Computed values

Formula; Space group; Functional; Result
Ca3As2P; P-62m; r2SCAN+rVV10 and r2SCAN; "second-order elastic constant C11 100 GPa; second-order elastic constant C12 37.4 GPa; second-order elastic constant C13 24.9 GPa; second-order elastic constant C33 114 GPa; second-order elastic constant C44 35.0 GPa"
KFe(HPO3)2; P63mc; r2SCAN+U and HSE06; "second-order elastic constant C11 179 GPa; second-order elastic constant C12 61.4 GPa; second-order elastic constant C13 22.9 GPa; second-order elastic constant C33 47.0 GPa; second-order elastic constant C44 14.7 GPa"
BaCO3; R3m; r2SCAN meta-GGA; "second-order elastic constant C11 124 GPa; second-order elastic constant C12 44.6 GPa; second-order elastic constant C13 35.9 GPa; second-order elastic constant C33 36.0 GPa; second-order elastic constant C44 20.0 GPa; second-order elastic constant C14 -6.5 GPa"
KBePO4; Pna21; r2SCAN meta-GGA; "second-order elastic constant C44 53.6 GPa; second-order elastic constant C55 30.4 GPa; second-order elastic constant C66 50.3 GPa"
La3AlVSe7; P63; r2SCAN+rVV10 and HSE06; "second-order elastic constant C11 91.2 GPa; second-order elastic constant C12 26.1 GPa; second-order elastic constant C13 46.2 GPa; second-order elastic constant C33 62.6 GPa; second-order elastic constant C44 34.2 GPa"
MgHgS2; P-4m2; r2SCAN meta-GGA; "second-order elastic constant C11 90.5 GPa; second-order elastic constant C12 37.7 GPa; second-order elastic constant C13 52.2 GPa; second-order elastic constant C33 67.4 GPa; second-order elastic constant C44 25.0 GPa; second-order elastic constant C66 10.4 GPa"
Ta2O5; Cm; r2SCAN meta-GGA; "second-order elastic constant C11 298 GPa; second-order elastic constant C12 106 GPa; second-order elastic constant C13 82.2 GPa; second-order elastic constant C22 256 GPa; second-order elastic constant C23 66.4 GPa; second-order elastic constant C33 291 GPa"
MgFe2PdO6; R3; r2SCAN+U and HSE06; second-order elastic constant C15 12.1 GPa
Li3P7; P212121; r2SCAN meta-GGA; "second-order elastic constant C44 12.9 GPa; second-order elastic constant C55 12.3 GPa; second-order elastic constant C66 18.3 GPa"
BaSrTi2N4; P4mm; r2SCAN meta-GGA; "second-order elastic constant C11 196 GPa; second-order elastic constant C12 149 GPa; second-order elastic constant C13 70.2 GPa; second-order elastic constant C33 145 GPa; second-order elastic constant C44 44.9 GPa; second-order elastic constant C66 131 GPa"
Sr3CaCu2O6; Cm; r2SCAN and HSE06; second-order elastic constant C46 9.3 GPa
Li2B3O4F3; P212121; r2SCAN meta-GGA; "second-order elastic constant C11 31.7 GPa; second-order elastic constant C12 13.8 GPa; second-order elastic constant C13 10.5 GPa; second-order elastic constant C22 138 GPa; second-order elastic constant C23 49.3 GPa; second-order elastic constant C33 65.1 GPa"
alpha′-Ga2S3; Cc; r2SCAN meta-GGA; "second-order elastic constant C44 25.9 GPa; second-order elastic constant C55 24.8 GPa; second-order elastic constant C66 28.6 GPa; second-order elastic constant C15 8.8 GPa; second-order elastic constant C25 -10.3 GPa; second-order elastic constant C35 -4.1 GPa"
CuGaTeSe; I212121; r2SCAN+rVV10 and r2SCAN; "second-order elastic constant C11 89.7 GPa; second-order elastic constant C12 52.1 GPa; second-order elastic constant C13 51.5 GPa; second-order elastic constant C22 88.7 GPa; second-order elastic constant C23 52.3 GPa; second-order elastic constant C33 88.5 GPa"
BiAl(BO3)2; C2; r2SCAN meta-GGA; "second-order elastic constant C44 7.3 GPa; second-order elastic constant C55 67.2 GPa; second-order elastic constant C66 36.7 GPa; second-order elastic constant C15 -53.9 GPa; second-order elastic constant C25 8.1 GPa; second-order elastic constant C35 -50.9 GPa"
BaSrMgSbAs; Cmc21; r2SCAN+rVV10 and r2SCAN; "second-order elastic constant C44 15.3 GPa; second-order elastic constant C55 32.3 GPa; second-order elastic constant C66 25.5 GPa"
Ag2In2SiS6; Cc; r2SCAN meta-GGA; "second-order elastic constant C44 16.8 GPa; second-order elastic constant C55 19.6 GPa; second-order elastic constant C66 17.0 GPa; second-order elastic constant C15 -2.8 GPa; second-order elastic constant C25 0.9 GPa; second-order elastic constant C35 -1.5 GPa"
MgHgSe2; Pmn21; r2SCAN+rVV10 and r2SCAN; "second-order elastic constant C11 73.3 GPa; second-order elastic constant C12 44.8 GPa; second-order elastic constant C13 39.2 GPa; second-order elastic constant C22 67.8 GPa; second-order elastic constant C23 35.0 GPa; second-order elastic constant C33 81.8 GPa"
YAl3N4; Cm; r2SCAN meta-GGA; "second-order elastic constant C11 263 GPa; second-order elastic constant C12 108 GPa; second-order elastic constant C13 121 GPa; second-order elastic constant C22 300 GPa; second-order elastic constant C23 109 GPa; second-order elastic constant C33 282 GPa"
BaGaAlO4; C2; r2SCAN meta-GGA; "second-order elastic constant C44 50.2 GPa; second-order elastic constant C55 47.8 GPa; second-order elastic constant C66 31.7 GPa; second-order elastic constant C15 15.4 GPa; second-order elastic constant C25 -2.9 GPa; second-order elastic constant C35 6.1 GPa"
MgCo2F6; R3; r2SCAN+U and PBEsol+U; "second-order elastic constant C11 117 GPa; second-order elastic constant C12 52.9 GPa; second-order elastic constant C13 48.6 GPa; second-order elastic constant C33 99.4 GPa; second-order elastic constant C44 34.5 GPa; second-order elastic constant C14 -4.7 GPa"
La2Be2GeO7; P-421m; r2SCAN meta-GGA; "second-order elastic constant C11 264 GPa; second-order elastic constant C12 113 GPa; second-order elastic constant C13 96.4 GPa; second-order elastic constant C33 235 GPa; second-order elastic constant C44 70.9 GPa; second-order elastic constant C66 84.8 GPa"
BeSnN2; Pna21; r2SCAN meta-GGA; "second-order elastic constant C11 306 GPa; second-order elastic constant C12 107 GPa; second-order elastic constant C13 91.5 GPa; second-order elastic constant C22 313 GPa; second-order elastic constant C23 83.9 GPa; second-order elastic constant C33 345 GPa"
SrAu2GeS4; I222; r2SCAN+rVV10 and r2SCAN; "second-order elastic constant C11 91.0 GPa; second-order elastic constant C12 19.5 GPa; second-order elastic constant C13 33.9 GPa; second-order elastic constant C22 58.2 GPa; second-order elastic constant C23 24.9 GPa; second-order elastic constant C33 36.9 GPa"